Calculated properties

Formula, Space group, System, Theory, Remark, Conduction-band effective mass [m0]
ordered Sn0.5Si0.5C, No. 115, constrained to the GeSiC2 lattice, GGA-PBE, -, 0.30
rhombohedral BiFeO3, -, pressure: 10 GPa, LDA+U, -, 1.33
Bi2TaSbO8, Cm, +0.75% biaxial strain in the (010) plane, GGA-PBEsol, -, 1.02
monoclinic HfO2, -, -2% isotropic strain within the (001) plane, GGA-PBE, -, 1.47
Sr2NF, R-3m, -, optB88-vdW, -, 0.33
ordered SnS1.5Se0.5, No. 8, -, PBE+D3(BJ), doubtful, 0.33
α-BiF3, -, -, mBJ, -, 0.69
ordered Sc0.5In0.5N, No. 166, -, r²SCAN, -, 0.73
In2GaAlO6, No. 8, -2% isotropic strain within the (001) plane, DFT-LDA, -, 0.22
InAl5Sb6, No. 157, -2.4% isotropic strain within the (10-10) plane, GLLB-SC, doubtful, 0.16
LaBiAl2O6, No. 155, -, r²SCAN, -, 0.33
In2Al3As4Sb, No. 160, -, LAK, -, 0.11
InGaAl2Sb4, No. 115, -1% [110] uniaxial strain, GGA-PBE, doubtful: the gap is so narrow that the bands may be inverted, 0.03
Ga3ScAl2N6, P31m, -0.5% biaxial strain in the (0001) plane, SCAN, -, 0.25
Sc4Al3N7, No. 166, +1% isotropic strain within the (0001) plane, GGA-PBEsol, -, 0.33
InGa3TeSe3, P3m1, +2.4% shear strain between [1-100] and [11-20], r²SCAN+D3(BJ)-ATM, -, 0.14
In6P5As, No. 8, -, GGA-PBEsol, -, 0.03
Ge3Sn3N8, Pm, +2% uniaxial strain along [001], GGA-PBE, -, 0.13
SrCaTiO4, No. 107, "under biaxial strain of -3% in the (001) plane, other dimensions fixed", RPBE, doubtful, 0.57
ordered Cd0.25Zn0.75Te, No. 8, -, GLLB-SC, -, 0.10
HfTiI8, C2, -, PBE+D3(BJ), doubtful, 3.71
CdMnSeTe, No. 160, FM state, GGA-PBEsol, -, 0.77
ordered Ga0.4Al0.6As, No. 119, +1.6% isotropic strain within the (001) plane, revPBE+D3(BJ), -, 0.11
LiF, -, +1.6% [001] uniaxial strain, GGA-PBEsol, -, 0.89